Simulation summary

monoclinic PbCaK2Br6 (P21/c) was studied in r2SCAN+rVV10, where its closest Ca–Br contact distance equals 2.87 Å, its closest Pb–Br contact distance equals 3.00 Å and its closest K–Br contact distance equals 3.24 Å. Within r²SCAN, monoclinic yttrium borate is found to have a closest B–O contact distance of 1.44 Å and a closest Y–O contact distance of 2.24 Å. monoclinic Hg3Ni2La4 (P2/m) was studied in r²SCAN, where its NN Ni–Ni separation equals 2.46 Å, its closest La–Ni contact distance equals 2.82 Å, its closest Ni–Hg contact distance equals 3.01 Å and its NN Hg–Hg separation equals 3.10 Å. triclinic CoCa2Te4O10Cl2 (P-1) was studied in r2SCAN+U, where its closest Te–O contact distance equals 1.84 Å, its closest Co–O contact distance equals 2.02 Å, its closest Ca–O contact distance equals 2.28 Å and its closest Co–Cl contact distance equals 2.54 Å. Rb2ICl (R-3m) was studied in r2SCAN+rVV10, where its closest Rb–Cl contact distance equals 3.32 Å and its closest Rb–I contact distance equals 3.60 Å. cubic Pt3Y2La2 (I213) was studied in r²SCAN, where its closest La–Pt contact distance equals 2.85 Å and its closest Y–Pt contact distance equals 2.92 Å. rhombohedral Ru3Sc4Ge (R-3m) was studied in r²SCAN, where its closest Sc–Ru contact distance equals 2.71 Å and its closest Sc–Ge contact distance equals 2.82 Å. Within r²SCAN, tetragonal OsRuSrP2 (I-4m2) is found to have a closest Os–P contact distance of 2.32 Å, a closest Ru–P contact distance of 2.32 Å and a closest Sr–P contact distance of 3.33 Å. Within r²SCAN, Ti6PdGaN2 (Fm-3m) is found to have a closest Ti–N contact distance of 2.05 Å, a closest Ti–Ga contact distance of 2.89 Å and a closest Ti–Pd contact distance of 2.89 Å. Within r²SCAN, orthorhombic Ga9Pt4La11 (Cmmm) is found to have a NN Ga–Ga separation of 2.82 Å, a closest Pt–Ga contact distance of 2.85 Å, a closest La–Pt contact distance of 2.92 Å and a closest La–Ga contact distance of 3.26 Å. tetragonal In5MnZr (P4/mmm) was studied in r²SCAN, where its closest Mn–In contact distance equals 2.75 Å, its NN In–In separation equals 3.11 Å and its closest Zr–In contact distance equals 3.18 Å. Within r²SCAN, hexagonal CuNiY (P-6m2) is found to have a closest Ni–Cu contact distance of 2.35 Å and a closest Y–Ni contact distance of 2.98 Å. tetragonal Pd4HfMg3 (I4/mmm) was studied in r²SCAN, where its closest Mg–Pd contact distance equals 2.74 Å and its closest Hf–Pd contact distance equals 2.77 Å. trigonal AcTl3As2O6 (P-3m1) was studied in r²SCAN, where its closest As–O contact distance equals 1.76 Å, its closest Ac–O contact distance equals 2.47 Å and its closest Tl–O contact distance equals 2.97 Å. orthorhombic NiCoLa2 (Amm2) was studied in r²SCAN, where its closest Co–Ni contact distance equals 2.44 Å, its closest La–Ni contact distance equals 2.92 Å and its closest La–Co contact distance equals 2.98 Å. PuAsOSe2 (Pccm) was studied in r²SCAN, where its closest Pu–O contact distance equals 2.34 Å and its closest As–Se contact distance equals 2.38 Å.